Relaxed structures from a DFT study of Zn on Al's site near the interface of amorphous Al2O3 on amorphous InGaZnO4

They can include metastable forms and reference structures, such as a clean host or a free molecule. Learned potentials proposed many of the starting structures, and made any amorphous part.

A periodic cell (Al51Ga20In20O158Zn21, charge -1), relaxed in HSE06:
270
Lattice="11 0 0 0 11 0 0 0 25.6374" pbc="T T T"
O 7.568 9.463 0.246
O 0.249 9.885 0.201
Ga 8.282 3.734 0.268
In 2.576 3.958 0.484
Zn 6.826 0.219 0.578
O 5.7 7.181 0.633
Zn 3.581 0.537 0.682
O 8.976 5.315 1.015
Ga 5.679 5.301 1.077
In 10.949 6.111 1.119
In 3.583 7.532 1.064
O 1.383 7.686 1.09
In 9.401 9.07 1.089
O 5.835 3.228 1.163
O 3.825 5.41 1.287
O 3.044 2.22 1.613
O 9.042 2.679 1.589
Zn 10.959 2.86 1.592
O 3.341 9.757 1.55
O 0.372 0.932 1.688
Zn 1.468 9.635 1.782
O 5.599 0.33 2.122
O 0.89 4.45 2.176
Ga 5.824 2.08 2.545
O 9.696 7.489 2.518
O 8.866 10.469 2.637
O 6.41 5.583 2.856
Zn 8.453 5.754 2.865
Ga 10.434 0.287 3.114
O 4.394 7.736 3.073
Ga 2.91 2.016 3.413
In 4.384 9.914 3.394
Zn 8.838 2.825 3.51
O 0.478 9.705 3.48
O 1.167 6.71 3.685
O 7.16 1.932 3.807
O 4.654 2.675 3.874
Ga 1.38 4.857 3.945
Ga 10.822 7.939 3.924
Zn 5.062 4.692 4.017
O 2.971 0.332 4.08
O 9.244 4.55 4.22
Zn 2.983 7.12 4.275
In 6.119 7.403 4.29
O 6.181 9.479 4.331
O 10.113 1.517 4.41
O 1.715 2.989 4.357
In 7.645 10.927 4.419
O 3.253 5.176 4.543
Zn 1.693 10.144 4.998
O 7.962 6.994 5.084
O 3.09 8.836 5.131
Ga 5.766 2.374 5.504
O 6.231 4.18 5.54
Zn 0.123 2.781 5.614
O 10.733 8.09 5.712
O 0.84 4.844 5.832
In 8.281 5.069 5.943
O 8.947 10.192 5.87
O 6.704 0.928 6.083
O 5.139 6.834 6.095
In 2.795 3.977 6.288
O 4.168 2.283 6.535
Zn 0.375 6.506 6.671
In 8.804 8.25 6.695
O 1.021 10.689 6.757
In 4.007 8.321 6.928
Zn 2.801 0.885 7.082
O 1.512 2.494 7.134
O 9.774 2.516 7.137
In 9.98 0.405 7.177
O 4.251 10.41 7.334
Zn 5.656 5.38 7.386
O 9.5 6.288 7.351
O 1.88 7.609 7.578
O 7.513 4.495 7.793
O 7.087 8.829 7.827
In 6.46 10.867 7.823
O 3.973 4.48 7.928
Ga 0.974 9.198 7.874
Ga 4.41 2.73 8.49
O 10.25 8.967 8.481
O 8.42 0.432 8.589
O 6.095 1.982 8.649
In 8.098 2.633 8.574
In 0.296 3.065 8.735
Zn 8.641 5.602 9.006
O 4.269 8.34 9.02
O 3.316 1.223 9.087
Ga 3.936 10.236 9.223
O 10.946 1.024 9.31
O 5.942 6.071 9.279
O 2.044 9.757 9.35
O 9.563 3.905 9.631
Zn 2.365 7.607 9.567
In 6.359 8.115 9.631
O 5.671 10.537 9.862
Zn 1.65 0.527 10.036
O 1.601 3.916 10.066
Ga 10.062 8.043 10.124
O 8.432 7.122 10.221
O 4.534 3.424 10.344
Ga 4.772 5.279 10.423
O 0.582 7.059 10.42
In 9.387 0.352 10.566
Zn 6.064 1.45 10.59
O 8.002 1.93 10.729
O 3.273 6.427 10.785
Ga 2.868 3.019 11.114
O 9.805 9.472 11.348
O 2.127 1.435 11.641
In 1.391 5.498 11.638
In 9.3 3.296 11.692
O 6.001 8.408 11.697
O 3.488 9.359 11.894
Zn 7.471 6.491 12.037
Ga 4.338 7.546 12.005
O 5.445 5.906 12.079
O 5.344 1.158 12.328
Zn 5.258 10.211 12.349
O 10.185 1.312 12.387
O 2.889 4.225 12.46
O 10.863 4.374 12.472
O 8.039 4.694 12.469
Ga 0.954 1.277 13.026
Ga 9.903 8.896 13.143
O 8.358 7.814 13.276
O 0.575 8.148 13.34
Ga 2.291 9.044 13.292
Zn 4.346 4.885 13.456
O 3.309 7.342 13.512
Ga 5.99 2.053 13.748
O 1.409 10.706 13.838
O 7.849 2.234 13.892
O 5.899 3.851 14.082
Al 7.782 4.135 14.117
Al 0.121 4.138 14.213
O 6.329 10.137 14.157
O 0.842 2.517 14.34
O 1.346 5.359 14.401
Ga 7.112 8.507 14.401
O 9.479 9.947 14.622
In 9.239 1.051 14.87
O 9.47 3.953 14.908
Zn 0.661 7.062 15.004
O 7.443 5.627 15.098
O 3.093 9.264 15.067
O 4.112 5.675 15.309
Al 3.708 7.543 15.304
O 5.662 7.584 15.283
O 5.315 1.473 15.409
Al 1.878 10.427 15.573
Al 6.143 10.947 15.728
O 2.989 3.371 15.817
Al 5.793 5.64 15.823
Al 2.394 5.088 15.938
O 10.028 7.293 15.975
Al 1.338 2.474 16.121
O 2.201 6.978 16.193
O 7.896 8.37 16.205
Al 9.736 9.034 16.247
O 7.799 0.257 16.288
O 2.204 0.959 16.276
Al 8.48 6.494 16.293
O 0.437 9.689 16.348
O 10.433 1.808 16.424
Al 4.519 2.773 16.426
O 0.564 4.129 16.463
Al 9.775 3.522 16.729
O 5.682 4.108 16.831
O 5.448 9.822 16.848
Al 6.212 8.16 17.035
O 7.991 2.748 17.257
O 8.853 5.048 17.284
O 6.732 6.384 17.372
O 4.226 7.708 17.402
Al 7.219 4.248 17.689
O 2.67 10.161 17.732
Al 7.856 1.113 17.83
O 2.56 5.133 17.793
O 4.249 1.907 17.927
Al 4.144 9.374 17.919
Al 0.949 9.572 18.048
Al 2.606 1.022 18.141
O 1.468 2.449 18.105
Al 2.688 6.871 18.076
Al 1.11 4.275 18.428
O 10.051 9.077 18.39
O 10.217 3.412 18.575
O 1.321 7.952 18.554
O 6.438 0.516 18.689
O 9.276 0.788 18.803
Al 10.847 1.751 18.779
O 0.071 5.696 18.818
O 6.695 8.476 18.751
O 0.76 0.12 18.895
Al 9.429 4.999 19.195
Al 7.175 6.767 19.186
Al 10.675 7.382 19.192
O 8.914 6.811 19.273
O 7.391 4.731 19.375
Al 5.068 1.498 19.482
Al 9.46 10.249 19.637
O 4.519 9.378 19.671
O 3.401 6.762 19.814
Al 6.345 9.952 19.83
O 3.304 0.864 19.884
O 1.822 4.205 20.236
O 5.933 2.8 20.437
O 5.901 6.389 20.364
O 0.416 1.847 20.529
O 7.975 10.127 20.506
Al 4.767 7.748 20.686
Al 0.931 0.13 20.76
Al 6.086 4.621 20.794
O 5.535 0.364 20.91
O 9.716 4.713 20.933
Al 2.887 5.468 20.886
O 0.046 7.458 20.934
O 2.048 9.724 20.861
Al 3.715 10.466 20.958
O 10.409 10.283 21.084
Al 1.293 3.019 21.425
O 6.148 8.785 21.459
O 4.3 4.576 21.575
Al 1.624 8.12 21.72
Al 6.555 1.678 21.804
Al 0.014 5.77 21.764
O 1.785 6.248 22.043
O 3.577 8.181 21.987
Al 7.557 9.598 22.135
O 8.225 2.335 22.22
O 7.146 4.85 22.296
Al 8.827 4.186 22.373
O 2.652 2.434 22.484
O 0.971 0.37 22.573
O 0.425 3.978 22.596
O 3.819 10.906 22.748
Al 4.088 3.392 22.884
Al 10.566 10.176 22.88
O 6.972 0.101 22.997
O 9.013 9.051 22.998
O 5.577 2.448 23.09
O 9.774 5.931 23.075
O 0.708 8.763 23.249
Al 2.432 0.84 23.312
O 5.007 6.417 23.614
Al 4.131 7.885 23.609
Al 6.558 5.75 23.709
Al 5.32 10.81 23.682
Al 8.665 1.697 23.834
Al 9.269 7.442 23.765
O 9.946 0.498 24.161
O 9.287 3.526 24.157
O 7.566 7.149 24.185
O 5.357 9.112 24.226
Al 0.079 3.908 24.285
O 4.029 3.497 24.655
O 2.82 8.039 24.743
O 2.139 0.533 24.978
Al 5.687 2.668 24.982
Al 1.028 8.36 24.99
O 5.155 0.831 25.123
O 7.47 1.953 25.142
O 6.674 4.597 25.086
O 0.989 5.096 25.194
O 10.238 7.647 25.237
Al 6.555 8.214 25.186
O 0.519 2.542 25.296
Al 0.416 0.719 25.468

A periodic cell (Al51Ga20In20O158Zn21, net moment 1 μB), relaxed in HSE06:
270
Lattice="11 0 0 0 11 0 0 0 25.6374" pbc="T T T"
O 7.575 9.463 0.232
O 0.249 9.893 0.21
Ga 8.292 3.73 0.297
In 2.58 3.966 0.493
Zn 6.877 0.221 0.642
O 5.703 7.189 0.638
Zn 3.537 0.554 0.674
O 8.988 5.307 1.046
Ga 5.688 5.31 1.072
In 10.955 6.121 1.122
In 3.586 7.532 1.063
O 1.39 7.7 1.096
In 9.404 9.072 1.069
O 5.835 3.222 1.171
O 3.836 5.409 1.289
O 3.055 2.221 1.63
O 9.061 2.674 1.625
Zn 10.976 2.877 1.608
O 3.338 9.804 1.573
O 0.363 0.943 1.718
Zn 1.46 9.642 1.795
O 0.918 4.469 2.163
O 5.77 0.296 2.287
O 9.679 7.507 2.51
Ga 5.82 2.101 2.565
O 8.821 10.526 2.558
O 6.412 5.577 2.85
Zn 8.46 5.769 2.898
Ga 10.388 0.289 3.119
O 4.359 7.723 3.062
Ga 2.886 2.036 3.431
In 4.307 9.902 3.443
Zn 8.862 2.837 3.541
O 0.435 9.716 3.472
O 1.129 6.718 3.681
O 7.163 2.026 3.83
O 4.637 2.685 3.886
Ga 1.383 4.878 3.944
Ga 10.789 7.954 3.925
Zn 5.047 4.695 3.99
O 2.936 0.367 4.131
O 9.31 4.548 4.245
In 7.459 10.92 4.237
O 1.663 3.016 4.332
Zn 2.947 7.123 4.257
In 6.082 7.373 4.288
O 6.062 9.437 4.42
O 10.116 1.45 4.52
O 3.249 5.184 4.546
O 7.942 6.96 5.045
Zn 1.629 10.176 5.011
O 3.017 8.854 5.087
Ga 5.772 2.425 5.511
O 6.221 4.235 5.538
Zn 0.155 2.921 5.63
O 8.794 10.121 5.65
O 10.692 8.123 5.709
O 0.886 4.911 5.866
In 8.297 5.061 5.949
O 6.703 0.953 6.036
O 5.081 6.853 6.09
In 2.827 4.064 6.347
O 4.19 2.366 6.564
In 9.823 0.533 6.688
Zn 0.363 6.569 6.697
In 8.762 8.257 6.653
O 0.884 10.762 6.718
In 3.947 8.362 6.885
Zn 2.805 0.952 7.04
O 1.548 2.543 7.137
O 9.791 2.614 7.083
O 9.477 6.304 7.347
O 4.209 10.458 7.253
Zn 5.667 5.415 7.36
O 1.828 7.724 7.564
O 7.505 4.483 7.79
O 7.092 8.848 7.811
In 6.495 10.88 7.757
Ga 0.881 9.311 7.884
O 4.002 4.527 8.01
O 8.519 0.483 8.4
Ga 4.429 2.751 8.534
O 10.183 8.98 8.496
In 8.121 2.63 8.557
O 6.113 1.993 8.673
In 0.293 3.041 8.728
Zn 8.607 5.605 8.997
O 4.251 8.397 8.973
O 3.346 1.231 9.083
Ga 3.944 10.297 9.135
O 5.958 6.124 9.241
O 2.031 9.821 9.321
O 0.014 1.141 9.533
Zn 2.363 7.72 9.541
O 9.558 3.904 9.634
In 6.329 8.169 9.618
O 5.708 10.523 9.773
O 1.624 3.905 10.044
Zn 1.722 0.56 10.106
Ga 10.02 8.033 10.097
O 8.408 7.108 10.231
Ga 4.748 5.314 10.326
In 9.412 0.271 10.44
O 4.511 3.455 10.394
O 0.57 7.098 10.358
Zn 6.103 1.378 10.582
O 8.05 1.826 10.696
O 3.259 6.461 10.719
Ga 2.862 3.069 11.191
In 1.349 5.508 11.442
O 9.815 9.451 11.351
O 2.193 1.459 11.725
In 9.309 3.232 11.669
O 5.957 8.434 11.687
O 3.442 9.329 11.916
O 5.434 5.908 12.016
Zn 7.467 6.441 11.998
Ga 4.311 7.536 11.983
O 5.333 1.13 12.306
O 10.869 4.415 12.434
O 8.039 4.635 12.437
Zn 5.212 10.19 12.392
O 10.158 1.297 12.536
O 2.777 4.326 12.511
Ga 0.965 1.225 13.048
Ga 9.898 8.838 13.136
O 8.346 7.766 13.256
Ga 2.263 8.991 13.307
Zn 4.353 4.912 13.393
O 0.565 8.058 13.383
O 3.298 7.275 13.513
Ga 5.957 2.038 13.729
O 7.801 2.213 13.887
O 1.395 10.652 13.86
O 5.865 3.846 14.056
Al 0.062 4.038 14.121
Al 7.76 4.096 14.087
O 6.328 10.111 14.151
O 0.909 2.513 14.326
Ga 7.116 8.483 14.384
O 9.479 9.896 14.607
In 9.263 1.019 14.765
O 1.194 5.212 14.756
O 9.459 3.883 14.877
O 7.462 5.59 15.084
Zn 0.682 7.095 15.117
O 3.106 9.229 15.056
O 4.141 5.649 15.309
Al 3.745 7.53 15.29
O 5.67 7.556 15.275
O 5.318 1.445 15.401
Al 1.899 10.39 15.595
Al 6.17 10.928 15.719
Al 5.822 5.605 15.809
O 3.012 3.352 15.863
Al 2.547 5.077 16.036
O 10.025 7.278 16.023
Al 1.361 2.448 16.102
O 2.265 6.954 16.211
O 7.893 8.35 16.192
Al 9.723 9.027 16.239
O 7.832 0.239 16.262
O 2.213 0.937 16.277
Al 8.475 6.473 16.301
O 0.443 9.65 16.35
O 10.444 1.797 16.374
Al 4.546 2.726 16.438
O 0.542 4.112 16.477
Al 9.71 3.461 16.711
O 5.694 4.079 16.828
O 5.465 9.807 16.84
Al 6.219 8.142 17.036
O 7.993 2.721 17.262
O 8.854 5.013 17.271
O 6.747 6.361 17.363
O 4.264 7.694 17.434
Al 7.221 4.225 17.701
O 2.682 10.127 17.705
Al 7.876 1.075 17.814
O 2.584 5.127 17.847
O 4.258 1.871 17.936
Al 4.17 9.37 17.925
O 1.479 2.469 18.082
Al 2.726 6.879 18.121
Al 0.954 9.555 18.055
Al 2.602 0.998 18.151
O 10.075 9.073 18.418
O 10.238 3.4 18.545
Al 1.151 4.27 18.527
O 1.335 7.935 18.556
O 6.459 0.497 18.688
O 6.721 8.464 18.749
O 9.304 0.766 18.786
Al 10.863 1.74 18.771
O 0.091 5.679 18.838
O 0.816 0.135 18.869
Al 9.44 4.984 19.191
Al 7.188 6.754 19.188
Al 10.686 7.372 19.201
O 8.929 6.791 19.253
O 7.405 4.713 19.38
Al 5.082 1.478 19.493
O 4.535 9.367 19.676
Al 9.461 10.239 19.652
O 3.413 6.753 19.847
Al 6.361 9.936 19.837
O 3.307 0.848 19.895
O 1.846 4.195 20.277
O 5.912 6.373 20.362
O 0.437 1.85 20.511
O 5.939 2.785 20.453
O 7.983 10.135 20.525
Al 4.788 7.74 20.703
Al 0.96 0.131 20.75
Al 6.098 4.607 20.808
O 5.544 0.347 20.913
O 9.727 4.698 20.929
Al 2.908 5.466 20.935
O 0.056 7.45 20.941
O 2.061 9.716 20.861
Al 3.734 10.452 20.978
O 10.434 10.289 21.074
Al 1.295 3.001 21.456
O 6.169 8.767 21.458
O 4.319 4.566 21.603
Al 1.632 8.121 21.731
Al 6.564 1.66 21.822
Al 0.019 5.765 21.772
O 3.591 8.189 21.995
O 1.79 6.248 22.067
O 8.231 2.331 22.236
Al 7.559 9.597 22.153
O 7.154 4.841 22.307
Al 8.839 4.184 22.383
O 2.661 2.434 22.501
O 0.981 0.387 22.558
O 0.418 3.968 22.608
O 3.834 10.911 22.771
Al 4.104 3.376 22.906
Al 10.579 10.187 22.875
O 6.971 0.097 23.012
O 9.029 9.055 22.997
O 5.579 2.412 23.118
O 9.769 5.928 23.069
Al 2.437 0.836 23.317
O 0.723 8.779 23.251
O 5.016 6.421 23.619
Al 4.142 7.891 23.619
Al 6.566 5.748 23.718
Al 5.329 10.822 23.727
Al 9.275 7.442 23.762
Al 8.676 1.706 23.852
O 9.96 0.506 24.164
O 9.291 3.529 24.176
O 7.574 7.15 24.186
O 5.364 9.114 24.231
Al 0.082 3.91 24.302
O 4.038 3.482 24.674
O 2.829 8.051 24.751
O 2.12 0.534 24.976
Al 5.696 2.655 25.012
Al 1.035 8.371 24.994
O 6.684 4.6 25.103
O 5.173 0.814 25.198
O 7.486 1.952 25.168
O 0.995 5.107 25.192
O 10.252 7.646 25.229
Al 6.56 8.214 25.187
O 0.523 2.548 25.317
Al 0.404 0.728 25.485

A periodic cell (Al52Ga20In20O158Zn20), relaxed in r2SCAN:
270
Lattice="11 0 0 0 11 0 0 0 25.6374" pbc="T T T"
O 7.579 9.474 0.235
O 0.281 9.902 0.223
Ga 8.295 3.72 0.31
In 2.569 3.951 0.498
Zn 6.918 0.239 0.671
Zn 3.548 0.543 0.685
O 5.719 7.177 0.671
Ga 5.698 5.292 1.085
O 8.976 5.299 1.076
In 3.589 7.513 1.085
O 1.395 7.707 1.129
In 9.418 9.086 1.071
O 5.841 3.213 1.175
In 10.95 6.128 1.158
O 3.842 5.385 1.318
O 3.083 2.204 1.639
O 9.068 2.639 1.621
Zn 10.977 2.876 1.633
O 3.356 9.803 1.587
O 0.392 0.951 1.738
Zn 1.477 9.644 1.82
O 0.925 4.457 2.172
O 5.824 0.279 2.342
O 9.665 7.514 2.528
O 8.818 10.558 2.531
Ga 5.817 2.104 2.576
O 6.42 5.549 2.865
Zn 8.462 5.784 2.935
Ga 10.392 0.295 3.124
O 4.349 7.706 3.089
Ga 2.877 2.027 3.438
Zn 8.872 2.851 3.53
O 0.429 9.715 3.483
In 4.309 9.889 3.474
O 1.105 6.71 3.689
O 7.169 2.069 3.839
O 4.626 2.685 3.896
Ga 10.774 7.958 3.948
Zn 5.027 4.697 3.987
Ga 1.36 4.869 3.958
O 2.933 0.363 4.157
O 9.364 4.541 4.249
In 7.438 10.923 4.206
O 1.656 3.007 4.345
Zn 2.922 7.119 4.274
In 6.083 7.343 4.298
O 10.11 1.451 4.528
O 3.235 5.186 4.548
O 6.053 9.416 4.485
O 7.973 6.927 5.012
Zn 1.617 10.181 5.021
O 2.997 8.848 5.104
Ga 5.775 2.429 5.508
O 6.213 4.242 5.54
Zn 0.137 2.914 5.624
O 8.802 10.099 5.599
O 10.713 8.124 5.739
O 0.867 4.897 5.884
O 6.712 0.951 6.021
In 8.309 5.022 5.956
O 5.086 6.826 6.112
In 2.819 4.051 6.351
O 4.184 2.344 6.566
In 8.754 8.246 6.64
In 9.804 0.527 6.664
Zn 0.356 6.549 6.716
O 0.879 10.761 6.724
In 3.951 8.348 6.897
Zn 2.785 0.931 7.047
O 1.532 2.512 7.128
O 9.757 2.629 7.062
O 4.191 10.454 7.286
Zn 5.663 5.401 7.38
O 9.47 6.289 7.363
O 1.82 7.694 7.575
In 6.452 10.864 7.734
O 7.472 4.479 7.801
O 7.05 8.824 7.758
Ga 0.868 9.289 7.865
O 3.994 4.522 8.022
O 8.494 0.454 8.38
In 8.101 2.614 8.541
Ga 4.417 2.739 8.522
O 10.162 8.979 8.483
O 6.094 1.954 8.644
In 0.274 3.057 8.714
Zn 8.568 5.596 9.012
O 4.236 8.376 8.996
O 3.333 1.221 9.117
Ga 3.922 10.276 9.189
O 5.956 6.096 9.279
O 1.999 9.797 9.328
O 10.984 1.143 9.512
Zn 2.345 7.693 9.544
O 9.527 3.905 9.62
In 6.33 8.161 9.592
O 5.712 10.488 9.794
O 1.659 3.89 9.999
Zn 1.677 0.54 10.095
Ga 10.016 8.011 10.07
O 8.382 7.132 10.204
In 9.383 0.25 10.411
O 4.551 3.413 10.39
Ga 4.742 5.285 10.37
O 0.559 7.082 10.374
Zn 6.062 1.389 10.553
O 8.011 1.81 10.688
O 3.244 6.454 10.733
Ga 2.879 3.016 11.148
O 9.836 9.433 11.331
In 1.356 5.466 11.439
O 2.158 1.436 11.713
In 9.241 3.228 11.66
O 6.021 8.373 11.698
O 3.511 9.374 11.842
Zn 7.392 6.525 11.959
Ga 4.316 7.533 11.984
O 5.38 5.898 12.067
O 5.353 1.078 12.281
O 7.958 4.695 12.347
Zn 5.325 10.15 12.343
O 10.823 4.365 12.351
O 10.111 1.268 12.55
O 2.786 4.268 12.468
Ga 0.929 1.28 13.049
Ga 9.911 8.854 13.101
O 8.394 7.721 13.279
Ga 2.38 9.134 13.292
O 0.625 8.134 13.433
Zn 4.245 4.94 13.465
O 3.319 7.396 13.535
Ga 5.933 1.994 13.709
O 7.812 2.336 13.89
O 5.735 3.787 13.929
O 1.412 10.708 13.861
Al 7.529 4.155 13.951
Al 0.108 4.173 14.065
O 6.367 10.112 14.136
O 0.855 2.606 14.297
O 1.23 5.452 14.386
Ga 7.169 8.481 14.416
O 9.512 9.906 14.558
In 9.23 1.011 14.717
O 9.487 4.349 14.858
Al 0.784 7.072 14.859
O 7.319 5.576 15.041
O 3.162 9.337 15.068
O 4.066 5.732 15.343
O 5.7 7.609 15.339
O 5.272 1.438 15.379
Al 3.723 7.607 15.362
O 10.172 7.211 15.617
Al 1.895 10.431 15.618
Al 8.954 5.91 15.682
Al 6.147 10.929 15.713
O 2.957 3.411 15.808
Al 5.742 5.748 15.939
Al 2.363 5.121 15.959
O 2.057 7.059 16.038
Al 1.295 2.516 16.099
Al 9.75 8.954 16.145
O 7.8 0.325 16.215
O 8.003 8.439 16.168
O 2.141 0.995 16.273
O 10.381 1.883 16.267
O 0.442 9.614 16.336
Al 4.501 2.777 16.391
O 0.549 4.173 16.505
Al 9.758 3.5 16.801
O 5.671 4.098 16.77
O 5.51 9.781 16.858
Al 6.443 8.181 17.038
O 7.997 2.81 17.244
O 8.867 5.098 17.242
O 4.062 7.713 17.347
O 6.563 6.358 17.477
Al 7.199 4.338 17.655
O 2.675 10.166 17.68
Al 7.877 1.149 17.779
O 2.532 5.211 17.776
O 4.232 1.917 17.904
Al 4.161 9.362 17.889
Al 2.586 1.032 18.142
O 1.44 2.47 18.117
Al 0.94 9.559 18.061
Al 2.699 6.895 18.212
Al 1.107 4.302 18.444
O 10.079 9.045 18.432
O 10.191 3.405 18.607
O 1.325 7.948 18.591
O 6.464 0.544 18.657
O 9.306 0.782 18.755
O 0.05 5.703 18.832
O 6.79 8.504 18.763
O 0.795 0.131 18.894
Al 10.859 1.765 18.864
Al 7.19 6.765 19.195
Al 9.412 5.003 19.261
Al 10.66 7.384 19.261
O 7.433 4.71 19.374
O 8.918 6.798 19.403
Al 5.08 1.512 19.459
O 4.546 9.357 19.648
Al 9.458 10.248 19.637
Al 6.372 9.971 19.819
O 3.312 0.862 19.876
O 3.428 6.75 19.872
O 1.842 4.22 20.248
O 5.925 6.383 20.387
O 5.942 2.794 20.451
O 7.984 10.193 20.534
O 0.433 1.844 20.573
Al 4.806 7.749 20.724
Al 0.965 0.114 20.772
Al 6.113 4.612 20.803
O 5.541 0.355 20.886
O 2.086 9.715 20.868
O 9.76 4.675 20.978
Al 2.917 5.457 20.952
O 0.087 7.439 20.985
Al 3.757 10.471 20.962
O 10.432 10.275 21.076
Al 1.322 3.025 21.449
O 6.177 8.783 21.46
O 4.331 4.563 21.607
Al 6.563 1.654 21.816
Al 0.049 5.755 21.823
Al 1.661 8.118 21.759
O 3.609 8.186 22.015
O 1.826 6.244 22.106
O 8.235 2.319 22.241
Al 7.572 9.603 22.15
O 7.162 4.837 22.312
Al 8.835 4.163 22.401
O 2.683 2.419 22.481
O 0.994 0.357 22.581
O 0.483 3.983 22.638
O 3.858 10.908 22.773
Al 4.112 3.373 22.91
Al 10.585 10.173 22.886
O 6.969 0.093 23.019
O 9.034 9.05 23.007
O 5.591 2.41 23.124
O 9.793 5.916 23.116
Al 2.456 0.831 23.317
O 0.736 8.771 23.271
O 5.012 6.394 23.645
Al 4.147 7.871 23.64
Al 6.573 5.739 23.726
Al 9.279 7.437 23.781
Al 5.337 10.802 23.754
Al 8.682 1.69 23.859
O 9.973 0.501 24.185
O 9.306 3.514 24.182
O 7.577 7.143 24.205
Al 0.092 3.932 24.319
O 5.365 9.095 24.255
O 4.038 3.47 24.681
O 2.834 8.041 24.77
O 2.144 0.546 24.984
Al 5.699 2.646 25.016
Al 1.046 8.366 25.014
O 6.693 4.583 25.103
O 5.188 0.803 25.225
O 7.493 1.942 25.178
O 0.994 5.142 25.208
Al 6.569 8.209 25.214
O 0.553 2.568 25.339
O 10.255 7.653 25.252
Al 0.427 0.736 25.496
